Relaxed structures from a DFT study of a Si vacancy near the interface of HfO2/SiO2 on Si0.75Ge0.25(001) strained to Si

They can include metastable forms and reference structures, such as a clean host or a free molecule. Learned potentials proposed many of the starting structures, and made any amorphous part.

A periodic cell (Ge22H4Hf33O130Si99), relaxed in HSE06:
288
Lattice="10.8885 0 0 0 10.8885 0 1.0626 -0.3853 38.1647" pbc="T T T"
Si 9.819 9.086 0.1
O 2.833 2.64 0.184
O 8.593 8.033 0.225
Si 3.92 3.869 0.279
Si 1.858 7.489 0.261
O 0.388 8.31 0.344
Si 3.644 9.068 0.332
Si 1.53 1.674 0.375
Si 7.341 7.003 0.432
Si 7.529 1.734 0.543
Si 9.103 3.587 0.579
Ge 5.521 8.128 1.532
Si 2.792 5.63 1.592
Ge 2.54 10.716 1.639
Si 8.678 10.794 1.598
Si 5.631 2.733 1.651
Ge 10.918 2.728 1.822
Ge 8.45 5.494 1.865
Si 4.167 1.27 2.923
Ge 6.988 9.589 2.881
Ge 1.482 4.224 3.039
Si 6.947 4.089 3.147
Si 4.266 6.75 3.057
Si 9.748 1.226 3.211
Si 10.017 7.065 3.188
Si 1.184 9.201 3.19
Si 5.574 0.004 4.335
Ge 2.874 2.702 4.351
Si 8.318 2.668 4.441
Si 2.878 8.112 4.421
Ge 8.311 8.192 4.406
Si 5.593 5.43 4.486
Si 0.183 5.504 4.544
Si 0.169 10.786 4.587
Si 6.921 1.33 5.747
Si 1.549 1.339 5.83
Si 4.219 4.062 5.78
Si 9.682 4.063 5.81
Si 6.97 6.787 5.826
Si 4.255 9.518 5.761
Si 1.579 6.791 5.856
Si 9.629 9.515 5.878
Ge 5.57 2.683 7.144
Si 2.941 0.014 7.17
Ge 8.269 0.008 7.207
Si 11.057 2.706 7.183
Ge 2.905 5.416 7.225
Si 8.353 5.445 7.181
Ge 11.024 8.116 7.194
Si 5.609 8.165 7.175
Ge 1.531 9.546 8.548
Si 4.256 1.341 8.599
Si 9.691 1.361 8.556
Si 1.506 4.06 8.582
Ge 6.951 4.089 8.551
Si 4.296 6.791 8.576
Si 9.678 6.764 8.614
Si 6.943 9.503 8.594
Si 10.998 -0.019 9.918
Si 2.913 2.755 9.922
Si 5.64 0.001 9.959
Ge 8.316 2.688 9.973
Si 5.604 5.442 9.967
Si 11.056 5.418 9.963
Ge 2.923 8.152 9.964
Si 8.321 8.157 9.953
Si 1.515 1.364 11.146
Si 9.665 4.095 11.304
Si 1.524 6.782 11.334
Si 6.954 6.804 11.301
Si 4.327 9.536 11.307
Si 6.962 1.317 11.41
Si 4.274 4.087 11.368
Si 9.659 9.521 11.356
Ge 2.917 0.081 12.525
Ge 11.021 2.632 12.553
Si 2.947 5.515 12.707
Ge 8.303 5.459 12.707
Si 11.061 8.16 12.683
Si 8.304 -0.048 12.804
Si 5.624 2.708 12.771
Ge 5.649 8.167 12.756
Ge 1.534 4.051 13.881
Si 1.607 9.568 13.888
Si 4.254 1.306 14.083
Si 9.735 1.292 14.073
Si 9.713 6.833 14.082
Si 6.95 4.082 14.162
Si 4.207 6.888 14.194
Ge 7.004 9.498 14.353
Si 2.611 2.483 15.231
Si 10.886 5.19 15.224
Si 0.517 0.158 15.306
Si 8.678 2.95 15.314
Si 3.229 8.747 15.353
Si 5.023 10.391 15.399
Si 5.818 5.74 15.452
Si 8.227 7.814 15.632
O 1.536 1.361 15.734
O 9.78 4.084 15.779
O 7.041 6.73 15.887
H 0.761 5.791 16.337
O 3.041 3.286 16.574
O 8.147 2.187 16.657
O 11.174 10.237 16.718
H 5.261 -0.074 16.808
O 2.458 8.638 16.829
O 5.103 5.388 16.873
O 8.881 8.055 17.124
Si 1.264 9.354 17.683
Si 2.58 3.368 18.117
O 6.465 3.541 18.064
Si 7.851 2.712 18.155
O 1.061 3.969 18.234
O 10.031 5.904 18.165
Si 5.302 4.639 18.279
Si 9.778 7.49 18.36
O 11.206 8.243 18.378
O 9.218 3.465 18.636
O 2.667 1.891 18.738
O 3.816 4.202 18.787
Si 10.495 4.481 18.804
O 1.953 10.253 18.839
O 7.458 1.493 19.113
O 5.931 5.568 19.449
Si 2.057 0.747 19.678
O 9.007 7.738 19.792
O 11.444 1.261 20.045
O 6.666 10.071 20.127
Si 7.53 0.543 20.401
O 10.713 4.715 20.375
O 9.122 0.254 20.6
O 2.92 0.576 21.026
Si 6.378 5.189 20.96
Si 10.384 1.028 21.211
O 7.82 4.537 21.24
Si 9.197 7.985 21.384
Hf 6 8.796 21.452
O 5.277 4.164 21.596
O 6.376 6.661 21.66
O 7.069 1.211 21.787
O 3.249 5.765 21.828
O 10.36 8.944 21.764
Hf 9.707 4.461 21.984
O 4.156 8.234 22.041
O 10.029 2.412 22.054
O 9.318 6.574 22.23
O 7.852 8.559 22.2
O 2.852 3.154 22.33
O 1.56 7.711 22.305
Si 3.887 4.375 22.354
O 11.037 0.279 22.492
Si 3.018 7.195 22.528
O 5.414 10.265 22.727
Hf 3.139 1.041 22.933
O 11.277 4.808 23.303
Hf 0.7 9.241 23.282
O 2.595 9.963 23.44
Hf 7.578 6.638 23.482
Hf 6.58 0.856 23.675
O 4.897 1.949 23.724
O 1.585 1.824 23.875
O 3.841 4.606 24.008
O 6.471 5.013 23.981
Hf 10.438 1.55 24.106
O 8.855 4.871 24.104
O 8.407 1.992 24.157
O 3.352 7.215 24.2
O 5.882 7.613 24.201
Hf 1.843 3.835 24.33
Hf 4.448 9.198 24.275
O 11.465 7.834 24.812
Hf 10.43 6.04 24.879
O 8.733 7.448 24.933
O 10.641 10.618 24.887
O 6.223 10.163 25.041
Hf 5.044 5.923 25.146
O 3.716 0.345 25.208
Hf 7.503 3.615 25.171
O 11.009 3.072 25.414
O 1.38 5.492 25.607
O 6.578 1.684 25.68
Hf 4.541 2.201 25.857
O 2.717 3.015 26.047
O 5.589 4.015 26.089
Hf 2.163 7.323 26.159
O 3.713 8.784 26.173
O 6.707 6.273 26.48
O 3.761 6.032 26.665
O 8.613 9.78 26.67
O 9.793 6.005 26.757
Hf 6.831 -0.227 26.899
Hf 8.308 7.591 26.929
Hf 10.53 10.44 26.94
O 1.46 0.783 27.004
O 1.284 9.13 27.014
Hf 3.023 10.484 27.048
O 7.991 3.761 27.066
O 9.934 1.467 27.194
Hf 0.947 2.721 27.316
O 4.696 0.909 27.493
O 6.511 8.832 27.692
Hf 6.52 4.928 28.052
O 1.958 6.916 28.216
O 9.982 7.944 28.167
O 7.268 1.153 28.332
O 10.393 3.922 28.353
Hf 8.881 2.506 28.532
O 2.248 3.803 28.477
O 4.92 3.693 28.629
Hf 3.389 5.482 28.653
O 8.033 6.185 28.699
Hf 9.965 5.865 28.892
O 5.233 6.409 28.995
O 2.776 9.736 29.006
O 10.628 10.339 29.018
Hf 0.843 8.523 29.111
Hf 5.612 1.896 29.362
O 0.937 1.879 29.508
Hf 5.793 8.349 29.52
O 7.309 3.473 29.57
O 5.421 10.502 29.791
O 3.745 1.522 30.048
O 11.089 6.937 30.246
O 9.28 1.876 30.419
Hf 2.372 2.982 30.359
O 2.918 5.109 30.54
O 7.401 8.246 30.51
Hf 3.615 10.387 30.65
Hf 10.907 0.495 30.733
O 9.569 4.65 30.915
O 4.419 8.489 30.997
O 0.925 9.364 31.016
O 5.868 2.503 31.413
Hf 7.95 3.239 31.558
O 1.96 0.861 31.75
O 1.089 3.68 31.826
Si 10.609 4.488 32.128
Si 7.756 8.411 32.075
O 3.531 3.391 32.223
O 7.115 4.915 32.272
O 9.208 7.828 32.309
Hf 11.2 7.851 32.254
O 9.905 0.123 32.434
O 2.433 7.205 32.386
O 7.511 9.948 32.482
Hf 2.546 5.185 32.628
Si 4.846 2.602 32.687
O 7.827 1.707 32.791
O 11.281 5.8 32.778
O 3.243 9.85 32.795
O 6.551 7.591 32.889
Hf 4.113 7.966 33.034
Si 8.438 0.255 33.09
Si 2.758 0.47 33.135
O 4.261 1.126 33.051
O 4.777 5.966 33.09
O 9.8 3.57 33.229
Si 6.42 5.949 33.261
O 5.421 3.305 34.041
O 11.191 8.761 34.012
O 1.93 0.747 34.458
O 2.589 5.256 34.597
O 8.279 0.077 34.712
O 7.21 5.859 34.687
Si 10.007 3.418 34.889
O 3.461 7.755 34.893
O 11.528 2.862 35.235
O 9.295 7.464 35.35
O 8.811 2.503 35.429
O 9.672 4.902 35.412
Si 10.789 8.136 35.427
O 3.48 2.48 35.516
Si 2.529 6.573 35.526
Si 1.951 1.904 35.605
Si 5.098 2.769 35.564
Si 8.54 6.059 35.614
Si 7.827 1.242 35.734
O 6.218 1.576 35.697
O 11.86 6.965 35.712
O 10.866 9.17 36.696
O 5.35 3.752 36.84
O 3.017 6.256 37.037
O 1.835 1.216 37.064
O 8 6.003 37.14
H 5.082 9.156 37.135
O 8.154 0.775 37.233
H 10.674 3.576 37.406

A periodic cell (Ge22H4Hf33O130Si99, charge -1, net moment 1 μB), relaxed in HSE06:
288
Lattice="10.8885 0 0 0 10.8885 0 1.0626 -0.3853 38.1647" pbc="T T T"
O 2.816 2.704 0.142
Si 9.787 9.067 0.115
O 8.578 7.988 0.199
Si 3.922 3.905 0.284
Si 1.843 7.526 0.301
O 0.371 8.325 0.282
Si 3.652 9.092 0.347
Si 1.559 1.687 0.379
Si 7.321 6.967 0.441
Si 7.523 1.711 0.556
Si 9.086 3.556 0.58
Ge 5.521 8.124 1.536
Si 5.628 2.739 1.65
Si 2.777 5.652 1.609
Ge 2.628 10.788 1.65
Si 8.666 10.769 1.615
Ge 10.919 2.72 1.806
Ge 8.383 5.427 1.876
Si 4.208 1.294 2.92
Ge 6.994 9.557 2.904
Ge 1.474 4.217 3.042
Si 9.955 6.954 3.048
Si 4.26 6.766 3.072
Si 1.288 9.303 3.103
Si 9.758 1.218 3.208
Si 6.904 4.062 3.151
Si 5.589 -0.001 4.336
Ge 2.879 2.698 4.345
Si 8.319 2.663 4.433
Ge 8.341 8.117 4.368
Si 2.887 8.17 4.404
Si 5.582 5.43 4.492
Si 0.136 5.5 4.505
Si 0.221 10.788 4.556
Si 6.934 1.323 5.744
Si 1.546 1.348 5.833
Si 4.209 4.063 5.779
Si 9.692 4.053 5.806
Si 1.56 6.805 5.791
Si 6.971 6.791 5.824
Si 4.273 9.515 5.771
Si 9.653 9.495 5.813
Ge 5.572 2.681 7.133
Si 2.946 0.017 7.162
Ge 8.296 -0.018 7.171
Si 11.06 2.706 7.188
Ge 2.881 5.436 7.19
Si 8.355 5.439 7.17
Ge 11.027 8.114 7.166
Si 5.621 8.164 7.183
Si 9.697 1.344 8.543
Ge 6.954 4.086 8.541
Ge 1.532 9.541 8.531
Si 4.261 1.341 8.593
Si 1.507 4.074 8.572
Si 4.286 6.789 8.56
Si 9.684 6.765 8.597
Si 6.964 9.502 8.586
Si 5.652 0.001 9.947
Si 11.005 -0.028 9.911
Si 2.917 2.762 9.91
Si 8.333 8.155 9.947
Ge 8.32 2.677 9.957
Si 5.6 5.439 9.951
Si 11.059 5.425 9.957
Ge 2.922 8.151 9.954
Si 1.52 1.364 11.132
Si 9.668 4.09 11.288
Si 1.526 6.786 11.332
Si 6.955 6.803 11.285
Si 4.333 9.535 11.293
Si 6.968 1.317 11.404
Si 4.277 4.087 11.361
Si 9.668 9.517 11.354
Ge 2.923 0.082 12.514
Ge 11.026 2.632 12.542
Si 2.95 5.516 12.701
Ge 8.305 5.457 12.692
Ge 5.653 8.165 12.745
Si 11.066 8.16 12.686
Si 8.311 -0.049 12.797
Si 5.628 2.708 12.764
Ge 1.537 4.05 13.876
Si 1.614 9.572 13.885
Si 4.258 1.307 14.077
Si 9.74 1.294 14.068
Si 9.713 6.829 14.077
Si 6.956 4.083 14.153
Si 4.213 6.886 14.189
Ge 7.008 9.496 14.343
Si 2.615 2.483 15.226
Si 10.887 5.189 15.218
Si 0.524 0.163 15.301
Si 8.683 2.954 15.307
Si 3.236 8.747 15.347
Si 5.826 5.74 15.444
Si 5.029 10.39 15.392
Si 8.229 7.812 15.625
O 1.541 1.365 15.744
O 9.785 4.084 15.789
O 7.044 6.729 15.899
H 0.759 5.791 16.333
O 3.047 3.283 16.575
O 8.146 2.196 16.657
O 11.179 10.243 16.719
H 5.262 -0.078 16.804
O 2.466 8.642 16.832
O 5.115 5.378 16.872
O 8.883 8.056 17.125
Si 1.269 9.358 17.677
Si 2.584 3.37 18.114
O 6.466 3.533 18.094
Si 7.857 2.711 18.154
O 1.065 3.971 18.24
O 10.034 5.908 18.177
Si 5.305 4.639 18.279
Si 9.782 7.496 18.355
O 11.211 8.248 18.38
O 9.221 3.467 18.644
O 2.67 1.897 18.748
O 3.817 4.205 18.79
Si 10.499 4.482 18.803
O 1.954 10.254 18.843
O 7.479 1.484 19.112
O 5.93 5.572 19.452
Si 2.057 0.748 19.678
O 9.014 7.747 19.794
O 11.444 1.26 20.051
O 6.669 10.073 20.135
Si 7.534 0.545 20.405
O 10.716 4.712 20.378
O 9.123 0.25 20.623
O 2.918 0.578 21.03
Si 6.379 5.191 20.961
Si 10.388 1.029 21.22
O 7.821 4.539 21.247
Si 9.2 7.988 21.385
Hf 6.002 8.795 21.454
O 5.278 4.167 21.601
O 6.377 6.662 21.664
O 7.066 1.218 21.787
O 3.25 5.768 21.834
O 10.36 8.945 21.779
Hf 9.711 4.463 21.985
O 4.157 8.236 22.043
O 10.033 2.413 22.063
O 9.321 6.575 22.232
O 7.854 8.558 22.203
O 2.853 3.157 22.335
O 1.562 7.713 22.313
Si 3.888 4.378 22.358
O 11.045 0.282 22.501
Si 3.021 7.198 22.534
O 5.419 10.265 22.73
Hf 3.138 1.043 22.936
O 11.279 4.81 23.309
Hf 0.702 9.244 23.292
O 2.599 9.964 23.445
Hf 7.581 6.64 23.486
Hf 6.582 0.859 23.676
O 4.897 1.95 23.726
O 1.588 1.827 23.882
O 3.843 4.609 24.012
O 6.473 5.016 23.984
Hf 10.441 1.552 24.116
O 8.857 4.874 24.11
O 8.41 1.993 24.16
O 3.356 7.219 24.205
O 5.885 7.616 24.205
Hf 1.845 3.838 24.338
Hf 4.452 9.202 24.281
O 11.468 7.836 24.82
Hf 10.431 6.042 24.887
O 8.735 7.451 24.938
O 10.644 10.619 24.893
O 6.227 10.167 25.045
O 3.719 0.345 25.212
Hf 7.504 3.618 25.175
Hf 5.047 5.925 25.152
O 11.012 3.075 25.421
O 1.383 5.495 25.613
O 6.58 1.688 25.681
Hf 4.543 2.201 25.861
O 2.721 3.016 26.054
O 5.591 4.016 26.09
Hf 2.167 7.325 26.169
O 3.717 8.786 26.179
O 6.71 6.276 26.483
O 3.764 6.034 26.669
O 8.615 9.783 26.676
O 9.798 6.01 26.763
Hf 6.832 -0.223 26.904
Hf 8.312 7.594 26.936
O 1.463 0.785 27.005
O 1.288 9.132 27.021
Hf 10.533 10.44 26.95
O 7.995 3.766 27.067
Hf 3.025 10.485 27.057
O 9.937 1.469 27.197
Hf 0.952 2.723 27.33
O 4.7 0.909 27.494
O 6.51 8.837 27.694
Hf 6.524 4.931 28.058
O 1.968 6.923 28.223
O 9.984 7.949 28.173
O 7.271 1.159 28.332
O 10.396 3.927 28.354
Hf 8.885 2.509 28.538
O 2.253 3.808 28.482
O 4.925 3.699 28.631
Hf 3.394 5.485 28.666
O 8.036 6.19 28.702
Hf 9.968 5.867 28.906
O 5.238 6.413 28.998
O 2.777 9.747 29.014
O 10.632 10.344 29.022
Hf 0.845 8.525 29.123
Hf 5.617 1.903 29.371
O 0.939 1.885 29.507
Hf 5.791 8.355 29.525
O 7.317 3.48 29.57
O 5.428 10.515 29.796
O 3.747 1.533 30.043
O 11.096 6.936 30.247
O 9.287 1.881 30.419
Hf 2.372 2.989 30.371
O 2.92 5.109 30.547
O 7.4 8.246 30.507
Hf 10.911 0.499 30.743
Hf 3.623 10.399 30.658
O 9.576 4.658 30.915
O 4.418 8.499 30.994
O 0.916 9.367 31.025
O 5.867 2.515 31.409
Hf 7.956 3.247 31.568
O 1.963 0.868 31.745
O 1.089 3.681 31.834
Si 10.61 4.491 32.136
Si 7.756 8.408 32.074
O 3.531 3.394 32.229
O 7.107 4.924 32.253
O 9.208 7.821 32.296
Hf 11.201 7.855 32.277
O 9.902 0.132 32.435
O 2.433 7.208 32.386
O 7.516 9.946 32.473
Si 4.85 2.607 32.691
Hf 2.552 5.19 32.654
O 7.82 1.704 32.776
O 11.283 5.802 32.785
O 3.237 9.855 32.789
O 6.547 7.592 32.885
O 4.268 1.123 33.028
Hf 4.111 7.971 33.045
Si 8.433 0.256 33.093
Si 2.76 0.477 33.136
O 4.772 5.97 33.083
O 9.791 3.571 33.225
Si 6.416 5.948 33.258
O 5.43 3.31 34.037
O 11.167 8.772 34.018
O 1.933 0.757 34.453
O 2.595 5.279 34.611
O 8.262 0.075 34.707
O 7.205 5.849 34.675
Si 10.005 3.414 34.898
O 3.456 7.77 34.887
O 11.532 2.865 35.222
O 9.281 7.453 35.328
O 8.81 2.489 35.416
O 9.663 4.899 35.404
Si 10.766 8.142 35.441
O 3.484 2.495 35.488
Si 1.959 1.91 35.611
Si 5.102 2.785 35.573
Si 8.527 6.053 35.62
Si 2.527 6.596 35.554
Si 7.82 1.236 35.746
O 6.214 1.583 35.691
O 11.854 6.978 35.695
O 10.816 9.171 36.703
O 5.362 3.778 36.83
O 1.856 1.214 37.057
O 7.972 5.992 37.13
O 3.026 6.3 37.054
H 5.092 9.121 37.129
O 8.145 0.76 37.234
H 10.626 3.554 37.396

A periodic cell (Ge22H4Hf33O130Si99, charge -2), relaxed in HSE06:
288
Lattice="10.8885 0 0 0 10.8885 0 1.0626 -0.3853 38.1647" pbc="T T T"
O 2.799 2.763 0.105
Si 9.727 9.083 0.111
O 8.535 7.978 0.152
O 0.325 8.391 0.203
Si 3.912 3.952 0.291
Si 3.664 9.123 0.347
Si 1.583 1.704 0.385
Si 7.298 6.945 0.448
Si 1.799 7.614 0.381
Si 7.509 1.709 0.568
Si 9.073 3.544 0.583
Ge 5.511 8.118 1.541
Si 5.625 2.764 1.644
Si 2.752 5.685 1.623
Si 8.638 10.762 1.624
Ge 2.712 10.849 1.651
Ge 10.919 2.716 1.795
Ge 8.354 5.398 1.887
Si 4.252 1.321 2.919
Si 9.978 6.926 2.899
Ge 7 9.524 2.921
Ge 1.47 4.215 3.044
Si 1.378 9.292 2.969
Si 6.893 4.045 3.149
Si 4.261 6.764 3.085
Si 9.777 1.197 3.197
Si 5.605 -0.008 4.334
Ge 2.883 2.691 4.339
Ge 8.384 8.043 4.317
Si 8.336 2.65 4.42
Si 2.906 8.204 4.387
Si 5.588 5.421 4.493
Si 10.983 5.513 4.458
Si 0.279 10.731 4.477
Si 6.953 1.313 5.735
Si 1.554 6.806 5.736
Si 9.679 9.468 5.748
Si 1.544 1.317 5.801
Si 9.711 4.046 5.791
Si 4.209 4.056 5.773
Si 6.986 6.788 5.811
Si 4.292 9.506 5.775
Si 2.954 0.011 7.148
Ge 8.329 -0.043 7.132
Ge 5.582 2.671 7.119
Ge 11.037 8.104 7.136
Si 11.073 2.686 7.165
Ge 2.872 5.443 7.159
Si 8.365 5.427 7.153
Si 5.641 8.156 7.179
Si 9.712 1.324 8.522
Si 1.515 4.065 8.549
Ge 6.964 4.077 8.527
Si 4.289 6.781 8.541
Ge 1.54 9.528 8.511
Si 4.27 1.332 8.58
Si 9.697 6.756 8.577
Si 6.992 9.494 8.569
Si 5.67 -0.009 9.929
Si 11.017 -0.042 9.898
Ge 8.332 2.662 9.937
Si 2.927 2.758 9.894
Si 5.605 5.431 9.934
Si 11.07 5.416 9.941
Ge 2.929 8.142 9.941
Si 8.352 8.145 9.936
Si 1.53 1.356 11.117
Si 4.286 4.081 11.35
Si 9.678 4.08 11.271
Si 1.535 6.777 11.321
Si 6.964 6.794 11.269
Si 4.344 9.527 11.275
Si 9.684 9.505 11.346
Si 6.979 1.308 11.391
Ge 2.935 0.074 12.501
Ge 11.036 2.624 12.53
Ge 8.313 5.447 12.677
Si 2.959 5.508 12.692
Si 11.079 8.149 12.683
Ge 5.662 8.156 12.732
Si 8.324 -0.058 12.785
Si 5.639 2.7 12.753
Ge 1.545 4.042 13.87
Si 1.627 9.564 13.88
Si 4.269 1.3 14.067
Si 9.75 1.287 14.059
Si 6.965 4.076 14.145
Si 9.721 6.818 14.07
Si 4.222 6.88 14.181
Ge 7.019 9.488 14.33
Si 2.624 2.474 15.218
Si 10.892 5.177 15.211
Si 0.535 0.158 15.291
Si 8.691 2.945 15.3
Si 3.25 8.744 15.342
Si 5.836 5.734 15.436
Si 5.042 10.385 15.382
Si 8.235 7.805 15.616
O 1.552 1.357 15.747
O 9.792 4.072 15.796
O 7.051 6.722 15.907
H 0.758 5.778 16.332
O 3.054 3.27 16.577
O 8.153 2.191 16.658
O 11.188 10.241 16.717
H 5.276 -0.081 16.795
O 2.481 8.645 16.836
O 5.124 5.372 16.869
O 8.889 8.051 17.124
Si 1.278 9.357 17.671
Si 2.591 3.364 18.111
O 6.474 3.53 18.103
Si 7.865 2.708 18.151
O 1.073 3.968 18.248
O 10.041 5.907 18.19
Si 5.311 4.636 18.274
Si 9.79 7.498 18.351
O 11.219 8.248 18.38
O 9.227 3.464 18.651
O 2.672 1.897 18.763
O 3.824 4.2 18.789
Si 10.506 4.479 18.804
O 1.953 10.252 18.85
O 7.489 1.485 19.119
O 5.93 5.568 19.456
Si 2.055 0.745 19.683
O 9.023 7.752 19.796
O 11.442 1.258 20.061
O 6.668 10.077 20.144
Si 7.535 0.549 20.412
O 10.718 4.704 20.384
O 9.121 0.25 20.644
O 2.913 0.577 21.04
Si 6.377 5.191 20.964
Si 10.389 1.03 21.232
O 7.819 4.541 21.258
Si 9.202 7.988 21.387
Hf 6.001 8.796 21.46
O 5.275 4.17 21.61
O 6.374 6.663 21.668
O 7.06 1.224 21.793
O 3.248 5.771 21.844
O 10.357 8.947 21.794
Hf 9.713 4.465 21.989
O 4.155 8.239 22.049
O 10.034 2.414 22.075
O 9.32 6.576 22.235
O 7.853 8.557 22.205
O 2.85 3.16 22.345
O 1.56 7.716 22.324
Si 3.885 4.38 22.368
O 11.048 0.285 22.512
Si 3.019 7.201 22.543
O 5.421 10.265 22.738
Hf 3.134 1.046 22.944
O 11.277 4.812 23.319
Hf 0.7 9.246 23.304
Hf 7.581 6.641 23.49
O 2.598 9.965 23.454
Hf 6.58 0.863 23.682
O 4.895 1.952 23.731
O 1.587 1.83 23.894
O 3.841 4.612 24.021
O 6.47 5.02 23.992
Hf 10.44 1.555 24.13
O 8.855 4.878 24.118
O 8.408 1.994 24.168
O 3.355 7.223 24.213
O 5.884 7.62 24.21
Hf 4.451 9.206 24.29
Hf 1.842 3.841 24.351
O 11.466 7.839 24.83
Hf 10.428 6.045 24.898
O 8.731 7.453 24.945
O 10.641 10.62 24.903
O 6.224 10.173 25.052
O 3.716 0.35 25.217
Hf 7.5 3.621 25.182
Hf 5.045 5.93 25.163
O 11.011 3.078 25.433
O 1.381 5.499 25.623
O 6.577 1.693 25.686
Hf 4.54 2.204 25.869
O 2.719 3.02 26.066
O 5.587 4.019 26.095
Hf 2.167 7.328 26.183
O 3.715 8.791 26.187
O 6.706 6.282 26.491
O 3.763 6.037 26.68
O 8.609 9.787 26.686
O 9.797 6.017 26.773
Hf 6.826 -0.217 26.916
Hf 8.31 7.598 26.947
O 1.46 0.789 27.011
O 1.286 9.136 27.03
Hf 10.529 10.443 26.964
O 7.992 3.774 27.07
Hf 3.021 10.489 27.068
O 9.932 1.472 27.204
Hf 0.952 2.727 27.35
O 4.699 0.911 27.498
O 6.5 8.845 27.701
Hf 6.522 4.938 28.069
O 1.974 6.934 28.234
O 9.981 7.958 28.182
O 7.267 1.168 28.338
O 10.392 3.934 28.358
Hf 8.882 2.515 28.547
O 2.249 3.818 28.494
O 4.923 3.71 28.637
Hf 3.393 5.491 28.689
O 8.034 6.2 28.707
Hf 9.965 5.871 28.923
O 5.238 6.42 29.007
O 2.775 9.76 29.025
O 10.63 10.352 29.031
Hf 0.842 8.531 29.138
Hf 5.613 1.911 29.386
O 0.936 1.895 29.509
Hf 5.78 8.365 29.536
O 7.318 3.491 29.575
O 5.428 10.533 29.807
O 3.74 1.548 30.044
O 11.1 6.938 30.25
O 9.287 1.892 30.421
Hf 2.364 3.003 30.391
O 7.39 8.248 30.509
O 2.914 5.116 30.563
Hf 3.623 10.415 30.672
Hf 10.909 0.506 30.756
O 9.579 4.671 30.915
O 4.409 8.513 31
O 0.904 9.373 31.034
O 5.858 2.532 31.409
Hf 7.954 3.259 31.581
O 1.958 0.879 31.746
O 1.081 3.684 31.852
Si 10.605 4.5 32.147
Si 7.751 8.404 32.077
O 3.522 3.402 32.245
O 7.089 4.937 32.236
O 9.202 7.811 32.279
Hf 11.197 7.862 32.301
O 9.893 0.146 32.437
O 2.426 7.215 32.401
O 7.518 9.944 32.469
Si 4.846 2.616 32.699
Hf 2.552 5.201 32.7
O 7.804 1.702 32.762
O 11.279 5.808 32.797
O 3.224 9.864 32.789
O 6.538 7.594 32.887
O 4.267 1.123 33.008
Si 8.421 0.26 33.099
Si 2.755 0.488 33.142
O 4.757 5.977 33.088
Hf 4.1 7.982 33.07
O 9.768 3.582 33.223
Si 6.403 5.948 33.26
O 5.434 3.319 34.036
O 11.123 8.8 34.015
O 1.929 0.768 34.453
O 2.591 5.32 34.647
O 8.238 0.08 34.705
O 7.194 5.834 34.666
Si 9.996 3.417 34.909
O 3.448 7.795 34.898
O 11.529 2.872 35.206
O 9.253 7.448 35.302
O 8.798 2.486 35.4
O 9.653 4.904 35.401
Si 10.723 8.167 35.447
O 3.479 2.516 35.462
Si 1.959 1.922 35.619
Si 5.098 2.806 35.585
Si 8.509 6.051 35.627
Si 2.511 6.638 35.606
O 6.202 1.596 35.691
O 11.833 7.017 35.673
Si 7.806 1.239 35.758
O 10.733 9.205 36.69
O 5.362 3.812 36.822
O 1.869 1.22 37.054
O 7.94 5.981 37.123
O 2.997 6.375 37.106
H 5.132 9.093 37.116
O 8.136 0.76 37.235
H 10.591 3.531 37.385
